First-principles data

We ran LAK with a full core hole on r²SCAN geometries on an O atom (neighbours Zn at 1.89 Å (which has 3 O), Ga at 1.92 Å (4 O), Ga at 2.13 Å (5 O), In at 2.22 Å (5 O); 1.81 Å from the defect) at an O vacancy (charge +2; the missing O was bonded to 1 In, 1 Ga and 2 Zn; nearest metals Zn at 2.0 Å, Ga at 2.1 Å, Zn at 2.1 Å, In at 2.9 Å and Zn at 3.1 Å) in low-density a-InGaZnO₄ (ρ = 4.75 g/cm³) (1 eV broadening, energy scale calibrated to ZnO's measured peak) (remark: not checked against measurements; a learned potential made the glass) and found that its O K-edge σ_abs at peak 1 of 5 is 1.19 Mb, its σ_peak (O K-edge, 2nd of 5 peaks) is 0.73 Mb, its peak absorption cross section σ_peak at the oxygen K edge (3rd peak out of 5) is 0.74 Mb, its O K-edge NEXAFS peak height (absolute cross section, 4th of 5 peaks) is 0.70 Mb and its O K-edge NEXAFS peak height (absolute cross section, 5th of 5 peaks) is 0.46 Mb.